DFT-r2SCAN run on NiRh4Pd (P4/mmm, no. 123) finished: volume = 14 Å^3/atom